## santarosaite (CuB2O4)
r²SCAN results
remark: the magnetic order is undecided
net magnetization: 0.1 μB/atom

## Mg6WO8 (space group Cmmm)
G0W0 from r²SCAN results
calculated Eg (G0W0, target gap for shifting the spectrum): 2.48 eV
calculated G₀W₀ gap: 2.48 eV

## Pa2Si2O9 (space group Pmmn)
r²SCAN results
crystal density: 5.64 g cm⁻³
formation energy ΔEcp relative to the most competing phases: 15 meV atom⁻¹
crystal binding energy relative to isolated atoms: 7.12 eV per atom

## Mn6Al6Si5 (space group I4/mmm)
r²SCAN+rVV10 results
B0: 168 GPa

## chalcopyrite CdGeP2
r²SCAN results
crystal density: 4.57 g cm⁻³
formation energy ΔEcp relative to the most competing phases: -18 meV atom⁻¹
crystal binding energy relative to isolated atoms: 3.10 eV per atom
experiment: density 4.48 g/cm³ (chalcopyrite)

## WB6O12 (space group Pnnm), (211) surface
r²SCAN results
E_surf: 0.4 J/m²

## Cu9Sc5Se12 (space group Cm)
r²SCAN+rVV10 results
E_form: -1.0 eV per atom

## Mn2GaCr3Se8 (space group R-3m)
r²SCAN, quasi-harmonic to first order results
average linear CTE at 300 K (r2SCAN): 8.7 ×10⁻⁶ K⁻¹
r2SCAN average linear TEC in the range 300–1000 K: 9.2 ×10⁻⁶ K⁻¹
average Grüneisen parameter at 300 K (r2SCAN): 1.04
(∂P/∂T)_V at 300 K (r2SCAN): 1.85 MPa/K